Calculated properties

According to MACE-MPA-0+D3(BJ) (machine-learned potential), Zr3Si3N8 [No. 146] (uniaxial ε_[0001] = +1%, ε_⊥ = 0) has an energy difference ΔE with respect to the unstrained lattice of 0.981 meV per atom and a uniaxial normal stress (compression negative) of 2.677 GPa. At the MACE-MPA-0 (machine-learned potential) level, W8CoNiSi2 (tungsten cobalt nickel silicide) [No. 89] ((001) biaxial strain, ε = -3%) shows an energy difference ΔE with respect to the unstrained lattice of 44.14 meV per atom and a half-trace of the in-plane stress tensor (compression negative) of -17.32 GPa. According to rigid-ion Morse (force field), ordered Sn0.5Ge0.5O2 [No. 65] (+0.8% [100] uniaxial strain) has an energy difference ΔE with respect to the unstrained lattice of 0.785 meV per atom and a uniaxial normal stress (compression negative) of 2.942 GPa. At the PET-OMAD-S+D3(BJ) (machine-learned potential) level, ordered Cd0.4Zn0.6Se0.8Te0.2 [No. 44] ((001) biaxial strain, ε = +1.5%) shows an energy difference ΔE with respect to the unstrained lattice of 1.890 meV per atom and a half-trace of the in-plane stress tensor (compression negative) of 0.808 GPa. According to PET-OMAD-S (machine-learned potential), emplectite (CuBiS2) (+3% [100] uniaxial strain) has an energy difference ΔE with respect to the unstrained lattice of 4.077 meV per atom and a uniaxial normal stress (compression negative) of 1.974 GPa. At the GFN1-xTB (tight binding) level, titanium dioxide [No. 180] ((11-20) biaxial strain, ε = -4.5%) shows an energy difference ΔE with respect to the unstrained lattice of 16.79 meV per atom and a half-trace of the in-plane stress tensor (compression negative) of -3.388 GPa. At the DFT (PBEsol) level, GaB12C2 [R-3m] (+1.2% uniaxial strain along [0001]) shows an energy difference ΔE with respect to the unstrained lattice of 1.431 meV per atom and a uniaxial normal stress (compression negative) of 5.295 GPa. According to DFT (r2SCAN), Si2GeN4 [No. 1] (+1% [010] uniaxial strain) has an energy difference ΔE with respect to the unstrained lattice of 1.075 meV per atom and a uniaxial normal stress (compression negative) of 3.128 GPa. At the MACE-MPA-0 (machine-learned potential) level, NbWV2O8 (niobium tungsten vanadium oxide) [No. 10] (+0.75% [100] uniaxial strain) (remark: doubtful: it relaxed to a cell whose proportions differ from the given one's by over 8%) shows an energy difference ΔE with respect to the unstrained lattice of 0.219 meV per atom and a uniaxial normal stress (compression negative) of 0.807 GPa. At the MACE-MPA-0+D3(BJ) (machine-learned potential) level, double perovskite La2CrFeO6 [No. 148] (uniaxial ε_[1-100] = +3%, ε_⊥ = 0) shows an energy difference ΔE with respect to the unstrained lattice of 8.796 meV per atom and a uniaxial normal stress (compression negative) of 7.867 GPa. At the MACE-MPA-0 (machine-learned potential) level, zincblende gallium arsenide ((001) biaxial strain, ε = +3%) shows an energy difference ΔE with respect to the unstrained lattice of 10.38 meV per atom and a half-trace of the in-plane stress tensor (compression negative) of 2.233 GPa. According to SevenNet-0 (machine-learned potential), LiRuIn2 intermetallic [No. 225] ((110) biaxial strain, ε = +4.5%) has an energy difference ΔE with respect to the unstrained lattice of 19.68 meV per atom and a half-trace of the in-plane stress tensor (compression negative) of 3.691 GPa. According to PET-OMAD-S (machine-learned potential), ordered Cu3Sn0.5Si0.5 [No. 25] (-1.2% [010] uniaxial strain) has an energy difference ΔE with respect to the unstrained lattice of 0.500 meV per atom and a uniaxial normal stress (compression negative) of -1.050 GPa. According to DFT (PBEsol), ScAlO3 [R3c] (+3% biaxial strain in the (0001) plane, other dimensions held) has an energy difference ΔE with respect to the unstrained lattice of 27.75 meV per atom and a half-trace of the in-plane stress tensor (compression negative) of 14.72 GPa. According to MACE-MPA-0 (machine-learned potential), LaFeNi4 intermetallic [No. 187] ((0001) biaxial strain, ε = +0.75%) has an energy difference ΔE with respect to the unstrained lattice of 0.964 meV per atom and a half-trace of the in-plane stress tensor (compression negative) of 1.375 GPa. At the PET-OMAD-S (machine-learned potential) level, Nb3VC3Si [No. 156] (-1% [1-100] uniaxial strain) shows an energy difference ΔE with respect to the unstrained lattice of 0.941 meV per atom and a uniaxial normal stress (compression negative) of -2.615 GPa. At the AM05 level, ordered Sc0.75Al0.25N [No. 47] ((100) biaxial strain, ε = +1.5%) shows an energy difference ΔE with respect to the unstrained lattice of 6.881 meV per atom and a half-trace of the in-plane stress tensor (compression negative) of 7.198 GPa. According to DFT (PBE), kesterite Cu2ZnSnSe4 [I-4] (-2.25% uniaxial strain along [001], other dimensions held) has an energy difference ΔE with respect to the unstrained lattice of 3.162 meV per atom and a uniaxial normal stress (compression negative) of -1.771 GPa. According to MACE-MPA-0 (machine-learned potential), NiAs-type nickel bismuthide [No. 194] ((11-20) biaxial strain, ε = +0.8%) has an energy difference ΔE with respect to the unstrained lattice of 1.059 meV per atom and a half-trace of the in-plane stress tensor (compression negative) of 1.052 GPa. According to DFT (PBE), ordered Cd0.25Zn0.75S [No. 156] (+2.4% [0001] uniaxial strain) has an energy difference ΔE with respect to the unstrained lattice of 4.140 meV per atom and a uniaxial normal stress (compression negative) of 2.552 GPa. At the DFT (r2SCAN) level, pyrite-type magnesium ditelluride ((111) biaxial strain, ε = +3%) shows an energy difference ΔE with respect to the unstrained lattice of 13.22 meV per atom and a half-trace of the in-plane stress tensor (compression negative) of 2.293 GPa. According to LDA+U, ordered Cd0.5Zn0.5Se0.5S0.5 [No. 25] ((001) biaxial strain, ε = -1%) has an energy difference ΔE with respect to the unstrained lattice of 0.969 meV per atom and a half-trace of the in-plane stress tensor (compression negative) of -0.691 GPa. At the PET-OMAD-S (machine-learned potential) level, ordered Si0.5Ge0.4Sn0.1 [No. 160] ((0001) biaxial strain, ε = +1.6%) shows an energy difference ΔE with respect to the unstrained lattice of 5.302 meV per atom and a half-trace of the in-plane stress tensor (compression negative) of 2.335 GPa. According to DFT (r2SCAN), galena (PbS) [Fm-3m] (+1.5% biaxial strain in the (001) plane) has an energy difference ΔE with respect to the unstrained lattice of 5.210 meV per atom and a half-trace of the in-plane stress tensor (compression negative) of 2.077 GPa. According to Stillinger-Weber (force field), Cd7S6Se [No. 160] (-1.5% (0001) biaxial strain, out-of-plane dimension fixed) has an energy difference ΔE with respect to the unstrained lattice of 5.424 meV per atom and a half-trace of the in-plane stress tensor (compression negative) of -2.358 GPa. According to DFT (PBE), In2GaAlO6 [P-6m2] (-0.8% uniaxial strain along [0001]) has an energy difference ΔE with respect to the unstrained lattice of 0.510 meV per atom and a uniaxial normal stress (compression negative) of -1.594 GPa. According to DFT (PBE), AuSbTe2 [R3m] (-3% biaxial strain in the (11-20) plane) (remark: doubtful) has an energy difference ΔE with respect to the unstrained lattice of 11.97 meV per atom. At the DFT (PBEsol) level, GaAl3O6 [R3] (-1.5% biaxial strain in the (11-20) plane) shows an energy difference ΔE with respect to the unstrained lattice of 6.337 meV per atom and a half-trace of the in-plane stress tensor (compression negative) of -7.459 GPa. At the rigid-ion Morse (force field) level, zinc metastannate [No. 161] ((0001) biaxial strain, ε = -2.4%) shows an energy difference ΔE with respect to the unstrained lattice of 13.85 meV per atom and a half-trace of the in-plane stress tensor (compression negative) of -8.631 GPa. According to GFN1-xTB (tight binding), a two-dimensional structure of ordered W0.5Mo0.5S2 (in-plane ε_xx = ε_yy = +2%) has an energy difference ΔE with respect to the unstrained lattice of 8.976 meV per atom and a mean in-plane stress (σ_xx + σ_yy)/2 (negative in compression) of 2.279 N/m. According to MACE-MPA-0 (machine-learned potential), WMoIrPt intermetallic [No. 25] (+1% [001] uniaxial strain) has an energy difference ΔE with respect to the unstrained lattice of 2.165 meV per atom and a uniaxial normal stress (compression negative) of 4.543 GPa. At the PET-MAD-S 1.6+D3(BJ) (machine-learned potential) level, ordered Sc0.75In0.25N [No. 47] ([100]–[010] shear strain: +3%) shows an energy difference ΔE with respect to the unstrained lattice of 4.986 meV per atom and a shear stress τ of 4.665 GPa.